First-principles data

At the LAK on r2SCAN geometries level, an O atom (bonded to 2 In and 2 Zn; 2.79 Å from the defect) at interstitial H (charge +1; as a hydroxyl; nearest metals Zn at 2.4 Å, In at 2.6 Å, Ga at 2.6 Å, In at 2.8 Å and In at 2.9 Å) in amorphous InGaZnO4 cooled from the melt at 270 K/ps (remark: such values missed their lab check; a learned potential made the glass) shows a quadrupole coupling C_Q of ¹⁷O of 0.81 MHz.